{"formula": "RbAuF6", "sg": "R-3m", "case": "on the lattice of CsAuF6", "xc": "r²SCAN", "remark": "doubtful: two programs disagree under PBEsol", "mean distance from the Rb site to its 12 nearest neighbours [Å]": 3.171}